DFT results

Within PBEsol, a single Pt adatom on Mo(211) (remark: the same calculation in r2SCAN+rVV10 missed its lab check on metal adatoms) is found to have an adsorption energy from the free atom (negative if bound) of -7.271 eV.
Within r2SCAN, an O atom (bonded to 4 In; 3.78 Å from the defect) at interstitial H (charge -1; as a hydroxyl; nearest metals In at 2.5 Å, Ga at 2.7 Å, In at 2.8 Å, In at 2.8 Å and Ga at 2.9 Å) in amorphous In-Ga oxide (In:Ga = 2:1) (remark: not checked against measurements; a learned potential made the glass; it may ionize in a larger cell; metals trap two of the electrons, and in HSE06 such forms are almost never as stable as charge +1; includes a lasting rearrangement of the glass; without the cell's charged background, about 0.2 eV higher per unit of positive charge; with the core hole its sign may differ) is found to have an initial-state O 1s binding-energy shift (relative to its element's mean in the defect-free film) of -0.06 eV and an initial-state O 1s binding-energy shift (relative to the same atom without the defect) of 0.00 eV.